Computed values

sulvanite Cu₃VS₄; PBEsol; E_f: -0.63 eV atom⁻¹
InAl2BSb4 (R3m), (11-20) surface, 10.5 Å film; LDA; mean nearest-neighbour distance: 2.497 angstrom; extent of the slab's atomic coordinates along the surface normal: 9.443 angstrom; shortest interatomic distance d_min: 2.219 angstrom
HInO₂ (Pmn2₁), neutral missing In atom, 32-site supercell; rSCAN; M_tot per cell: 3 μB; maximum site-projected spin moment: 0.695 μB
(010) MgZnO₂ surface (Cm), film thickness 6.5 Å; LDA; valence band maximum below the vacuum level: 5.81 eV